| Crystal | Symmetry | System | Method | Remark | Result |
|---|---|---|---|---|---|
| In2PSb | Cm, no. 8 | (010) face, film thickness 6.6 Å | HISS+SOC | - | electron affinity 4.39 eV |
| BaMoO6W | P312, no. 149 | - | OFR2 | - | density of states within about 0.4 eV of the Fermi level 0.312 states/eV per atom; spin polarisation near the Fermi level 91.06 %; largest spin moment on one atom 1.493 μB |
| Ge2La2NSc2 | I4/mmm, no. 139 | - | GGA-PBEsol | without LO-TO splitting | highest zone-center phonon 453 cm-1 |
| CrPd3Pt12 | P4/mmm, no. 123 | - | SCAN+rVV10 | - | density of states within about 0.4 eV of the Fermi level 1.279 states/eV per atom; spin polarisation near the Fermi level 17.11 %; largest spin moment on one atom 3.034 μB |
| Ba2O4V | P21/c, no. 14 | - | B3PW91 | doubtful | calculated widest gap near the Fermi level 2.676 eV |
| CdHgMg2Te8Zn4 | Amm2, no. 38 | - | MACE-MPA-0 (machine-learned potential) | - | formation energy -0.54 eV/atom |
| RbScTl2Cl6 | R3 | - | GGA-PBEsol | - | static dielectric constant 9.4 |
| Al9CaSr2 | R-3m, no. 166 | Ba_Sr, 1 of 8 replaced | HSE | - | substitution energy 0.17 eV |
| orthorhombic BaSi2 | Pnma, no. 62 | W_Si (site 2 of 3), 1 of 16 replaced | HSE | doubtful: the moment doesn't fit the electron count, so bands are partly filled on this k-mesh | calculated gap between filled and empty levels 0.000 eV; net spin moment of the cell 1 μB; largest spin moment on one atom 0.897 μB |
| F2O6P2Zr | - | neutral V_F in a sheet, 33-atom host supercell | TASK | - | calculated widest gap near the Fermi level 3.243 eV; calculated gap between filled and empty levels 3.243 eV |
| Pb7SSe2Te4 | P1, no. 1 | As_Te (site 4 of 4), 1 of 8 replaced | SG4 | doubtful: it includes the strain energy of another functional's geometry | substitution energy 1.13 eV |
| HfMn4Nb5Ru2 | Imm2, no. 44 | middle impurity pair | HSEsol | - | density of states within about 0.4 eV of the Fermi level 0.274 states/eV per atom |
| La2Rh3Zn | R-3m | neutral Zn-on-Rh antisite, 24-atom cell, from the pure elements | GGA-PBEsol | - | formation energy 0.62 eV |
| Zr2PtPdAl2 | Amm2 | - | r²SCAN | - | density of states within about 0.4 eV of the Fermi level 0.588 states/eV per atom |
| Bi2PbPo4 | R-3m, no. 166 | isolated sheet, 1 monolayer | rVV10 | - | ionization potential 5.05 eV |
| Nb2GaC | R-3m | (11-20) surface, 4.7 Å film | r²SCAN+D3(BJ)-ATM | - | work function 3.59 eV |
| GaLaN2 | P3121, no. 152 | - | HSE | - | formation energy -1.01 eV/atom |
| GeInO3 | P-31m, no. 162 | As_Ge, 1 of 6 replaced | GGA-PBEsol | - | substitution energy 1.95 eV |
| Fe3Pd2Rh | Cmmm, no. 65 | (100) face, film thickness 3.8 Å | GGA-PBEsol | - | work function 4.83 eV |
| CoSe2 | P-3m1, no. 164 | isolated sheet, 1 monolayer | TM | - | work function 5.49 eV |
| rhombohedral perovskite AlLaO3 | - | Pd_Al, 1 of 8 replaced | RS-DDH | - | net spin moment of the cell 1 μB |
| Ag4CuMg5 | P4/mmm, no. 123 | Zn_Ag (8-fold site), 1 of 16 replaced | BEEF-vdW | - | density of states within about 0.4 eV of the Fermi level 0.277 states/eV per atom |
| Cl4Cu2KTl | I222, no. 23 | (010) face, film thickness 7.4 Å | r²SCAN | - | mean distance to the nearest neighbour 2.366 Å; distance between the film's outermost nuclei 6.512 Å; shortest distance between two atoms 2.105 Å |
| CuMnNi2 | I4/mmm, no. 139 | (100) face, film thickness 7.2 Å | HSEsol | - | density of states within about 0.2 eV of the Fermi level 0.289 states/eV per atom; spin polarisation near the Fermi level -36.98 %; largest spin moment on one atom 4.243 μB |
| Sc2SeS | R3m | (11-20) surface, 9.1 Å film | r²SCAN+rVV10 | - | surface energy 1.37 J/m2 |
| ZnCdAs2O7 | P1 | - | r²SCAN | - | formation energy -1.47 eV/atom |
| Ca2Si2SrZn2 | R-3m, no. 166 | - | GGA-PBEsol | - | density of states within about 0.2 eV of the Fermi level 0.420 states/eV per atom; shear modulus (Hill average) 26.65 GPa; Young's modulus (Hill average) 65.33 GPa; elastic constant C11 117.7 GPa; elastic constant C12 19.03 GPa; elastic constant C13 14.99 GPa |
| Ga-III | I4/mmm | (110) surface, 14.0 Å film | r²SCAN | doubtful | density of states within about 0.2 eV of the Fermi level 0.409 states/eV per atom |
| FInO4W | C2/m, no. 12 | neutral V_W, 42-atom host supercell | GGA-PBEsol | doubtful: this method may have relaxed the cell to another structure than the given one | calculated widest gap near the Fermi level 1.403 eV; calculated gap between filled and empty levels 1.403 eV |
| HfN2Sn2Zr3 | P3m1, no. 156 | Na_Zr (site 1 of 3), 1 of 12 replaced | GGA-PBEsol | doubtful | substitution energy 1.99 eV |
| Fe11Si5 | Pm-3m, no. 221 | Li_Si (site 2 of 3), 1 of 10 replaced | r²SCAN | doubtful: the cells may be in different spin or electronic states, so their differences needn't come from the stated change | lattice constant a 5.619 Å; mean distance from the doped site to its 8 nearest neighbours 2.490 Å; change in volume per atom 4.565 % |
| InMoO4 | Cmmm, no. 65 | (010) face, film thickness 13.6 Å | HSE | doubtful: it includes the strain energy of another functional's geometry | surface energy 0.73 J/m2 |